Computed values

At the r2SCAN+rVV10 level, the Cr₂AgTe₄(110) surface (Fd3̄m) (half a plane of Te termination above Cr) shows a vacuum work function of 4.8 eV. At the r²SCAN level, the Ti₃Si(100) surface (P4₂/n) (Ti termination above Si and Ti) shows a Ti magnetic moment (topmost sites, within atomic spheres) of 1.03 Bohr magnetons. At the r²SCAN level, Tl₂Ni₃S₂ (R3̄m) shows a computed bandgap energy of 0.0 eV. According to r²SCAN, ordered BeSn₀.₅Ge₀.₅As₂ (I4̄) has a NN Be–As separation of 2.26 Å, a NN Ge–As separation of 2.45 Å and a NN Sn–As separation of 2.59 Å. At the r²SCAN level, the MgAgO₂(010) surface (Cmmm) (O termination above 2 Mg and, on the other side, O termination above 2 Ag) shows a mean surface excess energy per unit area of 1.22 J m-2 and a mean surface stress (fxx + fyy)/2 (tension positive) of 1.7 N/m. According to HSE, C on Si's site next to a vacancy of N in beta-Si3N4 (P63/m) (remark: C_Si–v_N can rearrange into a lower defect) has a metastable trap level Et − Ev (2+/3+) of 1.23 eV, a metastable trap depth Ec − Et (2+/3+) of 4.55 eV, a metastable trap level Et − Ev (1+/2+) of 0.35 eV and a metastable trap depth Ec − Et (1+/2+) of 5.42 eV. According to DD-RSH-CAM, H at an interstitial site (Hᵢ) in Sc₃YO₆ (Ia3̄) has a trap level Et − Ev (1-/1+) of 4.56 eV and a trap depth Ec − Et (1-/1+) of 2.51 eV. According to r2SCAN with HSE06 band edges, Al on Ge's site in Ag2MgGeS4 (I-4) (in the growth that favours it most) has a defect formation energy ΔHD,q (q = 0, EF = EV) of 1.36 eV and a defect formation energy ΔHD,q (q = -1, EF = EV) of 1.61 eV.